Calculated properties

formula & case & theory & remark & result \\
\hline
antipolar Pbca Hf0.5Zr0.5O2 (001) slab in vacuum (8 cation layers) & indexed on a 10.0 × 5.2 × 5.1 Å cell, Hf and Zr in alternate planes, bare & one-shot HSE06 on r2SCAN+rVV10 orbitals and geometries & not checked against measurements; the k-mesh can miss a band edge & ionisation energy (mean of both faces) 7.84 eV; electron affinity (mean of both faces) 2.72 eV; calculated band gap (counting any surface states) 5.1 eV \\
polar o-phase (Pca21) HfO2 (001) film with 6 layers of metal ions and vacuum on both sides & polar axis c, with 1 HF taken up on each face per 26 Å² cell, faces named by its polarization as cut & r2SCAN+rVV10 & not checked against measurements; the film left that phase as it relaxed, and what it became depends on the search; sensitive to the arrangement of H; the k-mesh can miss a band edge & ionisation energy (polarization's positive face) 7.30 eV; ionisation energy (polarization's negative face) 6.21 eV; electron affinity (polarization's positive face) 3.05 eV; electron affinity (polarization's negative face) 1.96 eV; calculated band gap (counting any surface states) 4.2 eV \\